Calculated properties

At the B3LYP-D4/C-PCM level, the first transition state in the aqueous oxidation of the Si-Ge bond of Si(GeH3)2(OH)-GeH3 (a cluster model of SiGe) by peracetic acid with HF (3 further explicit waters, etchant at 1 mol/L, its parts already together, multistep oxidation; at this point: Si-O forms and H transfer) shows a Si-Ge distance (bond to the leaving group) of 2.406 Å, a magnitude of the imaginary frequency of 110 cm-1, a Si-O distance (forming bond) of 2.149 Å and an angle between the forming bond and the bond to the leaving group of 81 degrees.
According to rev-vdW-DF2, the reaction Zr(CH3)(Cp)* → Zr(Cp)* + CH3* on Al-terminated D023-ZrAl3(110) has a Zr-C distance in the transition state (breaking bond) of 3.48 Å, a magnitude of the transition state's imaginary frequency (rigid slab) of 80 cm-1, a net Bader charge on the adsorbate in the transition state of -0.02 e and a zero-point correction to the forward barrier of -0.02 eV.
According to optB88-vdW//rev-vdW-DF2, the reaction MoF5* + Al* → MoF4* + AlF* on Mo(110) precovered with 14.3 Al per nm² (1.12 nm² cell) (remark: the same calculation in rev-vdW-DF2 missed its lab check on clean surfaces' barriers; the clean surface's value is doubtful) has an energy of the transition state less that on the clean surface, both relative to the gas of 0.96 eV.
According to HSE06 on r2SCAN+rVV10 geometries, Zn/Ti co-substituted GaN in the layered hexagonal phase, kept flat, with cation-site fractions of 16.7% and 16.7%, respectively (pinned to the wurtzite polymorph's (0001) surface mesh, biaxial in-plane strain of +2%, cation disorder from a single Ga<sub>32</sub>Zn<sub>8</sub>Ti<sub>8</sub>N<sub>48</sub> SQS) (remark: not checked against measurements) has a highest filled level relative to the wurtzite film's (aligned at the anions) of 0.27 eV and a lowest empty level relative to the wurtzite film's (aligned at the anions) of -0.15 eV.
At the DFT (r2SCAN) level, a hydroxyl's O at interstitial H (charge -1; with two electrons trapped on metals) in InGaZnO<sub>4</sub> (amorphous, low density, 5.24 g/cm³) (remark: such values missed their lab check; a learned potential made the glass; some sites may ionize in a larger cell; some sites aren't minima in HSE06; most sites include a lasting rearrangement of the glass; most sites are probably less stable than at charge +1) shows a size of the quadrupole coupling C_Q of ¹⁷O (mean over 34 sites) of 6.13 MHz, a size of the quadrupole coupling C_Q of ¹⁷O (lowest of 34 sites) of 3.94 MHz, a size of the quadrupole coupling C_Q of ¹⁷O (highest of 34 sites) of 7.43 MHz and a scatter (1σ) of the size of the quadrupole coupling C_Q of ¹⁷O (over 34 sites) of 0.89 MHz.
At the r2SCAN on r2SCAN+rVV10 geometries level, a C atom (bonded to 2 O and C) of intact adsorbed EtCOOH on bare Ge(100), with buckled dimers (p(2×2)) (coverage 0.78 per nm²) shows a Bader charge of C (ground state) of 1.54 e.
At the rev-vdW-DF2//r2SCAN+rVV10 level, CH4 adsorbed on GaAs(110), with one OH on each top Ga and one H on each top As (coverage 0.74 per nm², intact) (remark: not checked against measurements; the surface is metastable, as it has a lower form) shows an adsorption energy (negative if bound) of -0.12 eV.
At the r2SCAN ΔSCF on r2SCAN+rVV10 geometries level, a surface Hf atom (bonded to 6 O, and to N of the adsorbate; 1.5 Å below the adsorbate-free surface's top heavy atom; one of 2 alike) beside the adsorbed product of the step O-H* + Ta(NtBu)(NEt2)3 → O-Ta(NtBu)(NEt2)2* + HNEt2 on hydroxylated (-111) surface of monoclinic HfO<sub>2</sub> with 2.3 terminal and 2.3 bridging OH groups per nm² (surface coverage 0.76 nm⁻²) (remark: its lab check passed, but had no case like this; its calibration, in a metal, may not carry over; the product may have lower forms; less sure for a transition metal in a compound) shows a core-level Hf 4f7/2 binding energy (from the vacuum level of the adsorbate-free surface, calibrated to one measured line) of 21.20 eV.